Rb2AgCoCl6 (Fm-3m) | DFT-HSE06 | calculated widest gap near the Fermi level: 2.337 eV | calculated gap between filled and empty levels: 2.337 eV
KNa2AsO4 (I-42m) | SCAN (remark: doubtful: it includes the strain energy of another functional's geometry) | formation energy: -1.94 eV per atom
AuGa, (10-10) surface slab, thickness ≈ 10 Å, Si substituted for the outermost Ga | DFT (LDA) | work function: 4.90 eV
BaPdP (I41md), (100)-oriented surface, film 10.9 angstroms in thickness | DFT-HSE06 | work function: 2.88 eV
InSiS3 (P-31m), ultrathin sheet, 2-layer slab | HSE12s | electron affinity: 4.23 eV
Ta2Mo (I4/mmm), neutral Mo vacancy, 27-atom supercell | DFT-r2SCAN | mean outward shift of the defect site's first shell of neighbours: -0.048 Å | largest shift of a host atom: 0.048 Å
Cs2PdSe2 (Immm) | DFT-HSE06 | calculated band gap: 1.92 eV
Zn2SiO4 (I-42m) | rigid-ion Morse (force field) (remark: without LO-TO splitting) | highest zone-center phonon: 879 cm⁻¹
LiBaBO3 (P21/c), Zn incorporated on the B sublattice, 25% Zn-doped | DFT-HSE06 | calculated widest gap near the Fermi level: 3.706 eV | calculated gap between filled and empty levels: 1.713 eV | net spin moment of the cell: 1 μB | largest spin moment on one atom: 0.496 μB
Y2ZnIn, (110) film, about 10 Å thick, with Pb for the outermost In | DFT-r2SCAN | density of states within about 0.2 eV of the Fermi level: 0.526 states/eV per atom
CoPt5 (Cmmm), (010)-oriented surface, film 5.8 angstroms in thickness | DFT-PBEsol | work function: 5.59 eV
FeIn2Se4 (I-42m), Li incorporated on the Fe sublattice, 1 out of 5 | DFT-PBEsol | substitution energy: -2.06 eV
Rb2AgTaS4 (Fddd), (010) surface, 13.5 Å film | DFT-r2SCAN | electron affinity: 2.74 eV
Fe2ZrO5 (Cmcm), neutral Zr on the Fe site, 48-atom cell, chemical potentials of the pure elements | DFT-PBEsol | formation energy: -6.34 eV
ZrTi3Te8 (R-3m), sheet, 1 layer | HSE06+D3(BJ) (remark: doubtful: it includes the strain energy of another functional's geometry) | formation energy: -0.65 eV per atom
HfZr2O (Pnna), neutral Zr interstitial, 32-atom cell | TASK | density of states within about 0.4 eV of the Fermi level: 0.482 states/eV per atom